DFT results

Task: estimate the optB88-vdW//rev-vdW-DF2 result for CCN adsorbed on Ni/Si-terminated NiSi(111) (remark: the same calculation in rev-vdW-DF2 missed its lab check).
Answer: formation energy (against CH4(g), NH3(g) and H2(g)) 3.37 eV

Task: estimate the transition-state theory on r2SCAN+rVV10 result for dicarbonyl(methylcyclopentadienyl)(nitrosyl)molybdenum adsorbed on AlN(0001) with 0.75 ML NH2 + 0.25 ML NH3 on the surface Al atoms (lateral cell area 1.00 nm², under 10 Pa of gas) (remark: not checked against measurements; the polar slab has an unscreened field).
Answer: log10 of the equilibrium fractional coverage by the intact molecule, ignoring reactions (250 °C) -7.9

Q: What does r2SCAN+rVV10//rev-vdW-DF2 give for CNH2 adsorbed on N-terminated ε-TaN(10-11) (remark: the same calculation in rev-vdW-DF2 missed its lab check)?
A: The formation energy (against CH4(g), NH3(g) and H2(g)) is 0.54 eV.

Task: estimate the r²SCAN result for a Ga atom (neighbours O at 1.86, 1.87 and 1.93 Å; nearest metal Ga at 3.04 Å; 1.7 Å from the defect) with the most spin in its sphere at an O vacancy (charge +1; the missing O was bonded to 1 In and 2 Ga; nearest metals Ga at 1.7 Å, In at 2.1 Å, Ga at 2.6 Å, Ga at 2.6 Å and Ga at 3.4 Å) in a-InGaZnO (In:Ga:Zn = 2:3:1) (remark: a learned potential made the glass; this form is never the stable one in HSE06).
Answer: net s spin on the atom (in its PAW sphere) 0.130 electrons, net p spin on the atom (in its PAW sphere) 0.109 electrons and net d spin on the atom (in its PAW sphere) 0.006 electrons

Task: estimate the PBEsol ΔSCF on r2SCAN+rVV10 geometries result for a C atom (in C5H4N; bonded to H and 2 C; one of 3 alike) of reacted pyridine (split into C5H4N (on Ir and O) and H (on Ir)) on (111) surface of iridium with 25% of its fcc hollows occupied by oxygen in a 2×2 superstructure (coverage 0.98 × 10¹⁴ cm⁻²) (remark: its lab check passed, but had no case like this; other products may be lower).
Answer: core-level C 1s binding energy (from the Fermi level, calibrated to one measured line) 284.00 eV

Task: estimate the r²SCAN result for a vacancy of Hf in HfSiO4 in I41/amd (charge -2) (remark: such values missed their lab check, which had only other elements; the frozen core may make Hf's shifts 10 to 20% too large).
Answer: initial-state Hf 4f binding-energy shift from the perfect crystal (one atom 3.5 Å from the defect's centre) -1.15 eV, initial-state Hf 4f binding-energy shift from the perfect crystal (one atom 3.6 Å from the defect's centre, the 3rd highest in value of 3 sorts there) -1.15 eV, initial-state Hf 4f binding-energy shift from the perfect crystal (one atom 3.6 Å from the defect's centre, the 2nd highest in value of 3 sorts there) -0.79 eV and initial-state Hf 4f binding-energy shift from the perfect crystal (one atom 3.6 Å from the defect's centre, the highest in value of 3 sorts there) -0.46 eV

Task: estimate the r2SCAN+rVV10 result for a free-standing HfO2 slab (parent phase: non-polar orthorhombic Pbcn, orientation: (111), cation layers: 5) (indexed with a = 4.9 Å, b = 5.7 Å, c = 5.2 Å, clean slab biaxially strained by +3%) (remark: not checked against measurements).
Answer: mean bond length in cation layer 1 (counted from the surface, mean of both faces) 2.052 Å, mean bond length in cation layer 2 (counted from the surface, mean of both faces) 2.097 Å and mean bond length in cation layer 3 (counted from the surface, mean of both faces) 2.097 Å

Task: estimate the r²SCAN result for wurtzite AlN with Mg on 8.33% of the cation sites and Hf on 8.33% of the cation sites ((0001) film at +3% biaxial strain, one quasi-random Al40Mg4Hf4N48 cell, single domain) (remark: not checked against measurements).
Answer: piezoelectric constant e33 2.68 C/m², piezoelectric constant e31 -0.50 C/m², piezoelectric constant e15 -0.09 C/m² and piezoelectric constant e31,f of a clamped film -1.87 C/m²

Task: estimate the B3LYP-D4/C-PCM with 12 explicit outer waters result for aqueous [Cu(H2PO4)2(H2O)3] (square pyramidal, doublet, ligand bound by 2 phosphoryl O, protonated at phosphoryl O ×4; ligand, in any protonation state: phosphate).
Answer: mean bond length from Cu to the ligand's phosphoryl O 1.968 Å, mean bond length from Cu to water 2.119 Å, number of hydrogen bonds donated to the outer waters 8 and number of hydrogen bonds accepted from the outer waters 8

Q: What does PBEsol give for HfO2:In (Pca2₁, 6.25% cation-site substitution, 1.56% of O sites vacant for charge balance) ((111) thin film under -2% epitaxial strain, equal biaxial, one Hf30In2O63 SQS supercell, single-domain, Cartesian 1 along the longest lattice vector of the polar cell, 3 along +P with fluorite as the zero of polarization) (remark: not checked against measurements)?
A: The elastic constant C11 is 411 GPa, the elastic constant C22 is 399 GPa, the elastic constant C33 is 396 GPa, the elastic constant C23 is 143 GPa, the elastic constant C13 is 139 GPa and the elastic constant C12 is 175 GPa.

Task: estimate the PBE0-D3(BJ)//ωB97X-D3(BJ) result for the gas-phase ion-pair dissociation e⁻ + AlH(OH2) → Al(OH2)⁺ + H⁻ + e⁻ (remark: not checked against measurements; a structure keeps a stray imaginary mode).
Answer: thermochemical threshold energy at 0 K 7.52 eV

Q: What does r²SCAN give for the F-H pair (F_i–H_i) in cubic CaF2 in Fm-3m (charge 0, atom: Ca with 9 F at 2.29 to 2.85 Å and 1 H at 2.43 Å, 2.4 Å from the defect)?
A: The Bader charge of Ca (ground state) is 1.69 e and the change in the Bader charge of Ca (from the perfect crystal) is 0.00 e.

Q: What does HSE06 give for N on O's site in amorphous In-Zn oxide (In:Zn = 1:3) (at an O site originally bonded to Zn at 1.93 Å, Zn at 2.02 Å, Zn at 2.03 Å, In at 2.11 Å, Fermi level at the conduction band minimum, against ½N2 and ½O2) (remark: a learned potential made the glass; not checked against measurements, and a related check on crystals missed; one site in one model)?
A: The formation energy (charge +1) is 5.00 eV and the formation energy (charge -1) is 3.66 eV.

Q: What does r²SCAN give for an In atom (neighbours O at 2.03, 2.04, 2.15 and 2.17 Å; nearest metal In at 3.07 Å; 2.57 Å from the defect) at an O vacancy (charge +1; the missing O was bonded to 2 In and 1 Zn; nearest metals In at 1.6 Å, Zn at 2.1 Å, In at 2.5 Å, In at 2.6 Å and Zn at 2.7 Å) in amorphous In-Zn-O with In:Zn = 5:1 (remark: a learned potential made the glass; it may ionize in a larger cell; this form is never the stable one in HSE06)?
A: The net s spin on the atom (in its PAW sphere) is 0.013 electrons, the net p spin on the atom (in its PAW sphere) is 0.009 electrons and the net d spin on the atom (in its PAW sphere) is 0.005 electrons.

Task: estimate the LAK on r2SCAN geometries result for an O atom (neighbours Ga at 1.87 Å (which has 4 O), In at 2.15 Å (6 O), In at 2.19 Å (6 O); 3.26 Å from the defect) at an O vacancy (charge +2; the missing O was bonded to 1 In and 2 Ga; nearest metals Ga at 1.8 Å, In at 2.3 Å, Ga at 2.7 Å, Ga at 2.8 Å and In at 3.2 Å) in amorphous In-Ga-O with In:Ga = 1:1 (remark: such values missed their lab check; a learned potential made the glass; includes a lasting rearrangement of the glass).
Answer: quadrupole coupling C_Q of ¹⁷O 3.33 MHz and field-gradient asymmetry η 0.53

Task: estimate the transition-state theory on rev-vdW-DF2//r2SCAN+rVV10 result for the reaction RuO4 → RuO3* + O* at a full inhibitor layer of 1,2,4-triazole (bound by triazole → C2H2N3* + ½ H2; 5.4 per nm²) on clean (111) surface of copper (lateral cell area 1.48 nm², under 10 Pa of gas) (remark: not checked against measurements; from a constrained structure, not a true saddle; the inhibitors move aside, over an unknown barrier; the rate leaves out the wait in a deeper state, so may be far too fast; the top may be a constrained point on the way into the layer; with estimated vibrations).
Answer: log10 of the rate constant of the reaction from the adsorbed state in s⁻¹ (250 °C) 7.4